Computed values

Calculations on the Sc-Mg-Ni compound ScMgNi (space group I4mm) with r2SCAN yield a nearest-neighbour bond length d(Sc–Ni) of 2.63 Å and a nearest-neighbour bond length d(Mg–Ni) of 2.72 Å. With r2SCAN, we obtain for the Sc-Fe-Sn compound ScFe4Sn (space group F-43m) a magnetic moment per atom of 1.66 Bohr magnetons per atom. Calculations on the zirconium oxide Zr4O (space group Cmce) with r2SCAN yield an optical reflectivity R at 450 nm of 55 %, an optical reflectivity R at 550 nm of 57 %, an optical reflectivity R at 633 nm of 57 % and an optical reflectivity R at 650 nm of 57 %. With r2SCAN, we obtain for YCuOS (space group P21) a b-axis electron effective mass of 0.54 mₑ, a conduction-band effective mass along a of 0.58 mₑ and an electron effective mass perpendicular to the ab plane of 4.3 mₑ. With r2SCAN, we obtain for the yttrium scandium platinum antimonide YScPt2Sb2 (space group Pm) a formation enthalpy of -1.32 eV/atom. With r2SCAN+U, we obtain for ZnMn2F6 (space group Pnnm) a nearest-neighbour bond length d(Zn–F) of 2.00 Å and a nearest-neighbour bond length d(Mn–F) of 2.08 Å. With r2SCAN shifted to the HSE06 gap, we obtain for CsBiBrF3 (space group C2/m) a n_∞ of 1.76, an ε_inf of 3.11, an optical constant n at 589 nm of 1.80, a long-wavelength birefringence of 0.081, a refractive-index anisotropy at 589 nm of 0.094 and an Abbe coefficient of 28. With r2SCAN, we obtain for SmCu2Si2 (space group I4/mmm) a plasma frequency ω_p of 5.20 eV, a square root of the mean-square Fermi velocity of 8.40 ×10⁵ m/s, an interconnect figure of merit ρλ of 15.6 ×10⁻¹⁶ Ω m², a lowest plasma frequency ω_p of 5.18 eV, a highest plasma frequency ω_p in any direction of 5.24 eV and a ρ × λ (best axis) of 14.0 ×10⁻¹⁶ Ω m². With r2SCAN+rVV10 shifted to the HSE06 gap, we obtain for C15H13NO5S (space group P-1) a refractive index for 589 nm light polarised at an angle of 44° to the b-axis of 1.68, a refractive index for 589 nm light polarised at an angle of 48° to the b-axis of 2.05 and a n (λ = 589 nm, E at 36° to a) of 2.23. Calculations on Zr2BiAs (space group R3m) with r2SCAN yield an orbital-resolved DOS at E_F for Zr 4d (eV⁻¹ per Zr atom) of 0.16, an orbital-resolved DOS at E_F for Bi 6s (eV⁻¹ per Bi atom) of 0.001, an orbital-resolved DOS at E_F for Bi 6p (eV⁻¹ per Bi atom) of 0.016, an orbital-resolved DOS at E_F for As 4s (eV⁻¹ per As atom) of 0.00 and an orbital-resolved DOS at E_F for As 4p (eV⁻¹ per As atom) of 0.006. With r2SCAN, we obtain for CaZrFe2Si2C (space group Cm) a formation enthalpy of -0.43 eV/atom. With r2SCAN, we obtain for Cu3Ga4 (space group C2/m) a nearest-neighbour bond length d(Cu–Ga) of 2.46 Å and a Cu–Cu nearest-neighbor distance of 2.48 Å.